DFT results

InSb3Se3Te3 (Pm), sheet, 1 monolayer by PBE+D3(BJ) → cleavage energy 0.44 J/m2
ZrMo2O8 (P-3m1), sheet, N = 3 layers by PBE+D3(BJ) → cleavage energy 0.46 J/m2
rhombohedral Bi2Se3 (R-3m), sheet, N = 2 layers by PBE+D3(BJ) → cleavage energy 0.41 J/m2
TiSnSe4 (P2/m), sheet, 1 monolayer by PBE+D3(BJ) → cleavage energy 0.42 J/m2
C (R-3m), sheet, N = 3 layers by DFT (LDA) → cleavage energy 0.10 J/m2
ZrTiSe4 (P2/m), sheet, 1 monolayer by PBE+D3(BJ) → cleavage energy 0.51 J/m2
W2S3Se (Cm), sheet, N = 2 layers by PBE+D3(BJ) → cleavage energy 0.59 J/m2
MoSSe (P-3m1), sheet, N = 3 layers by PET-OMAD-S+D3(BJ) (machine-learned potential) → cleavage energy 0.90 J/m2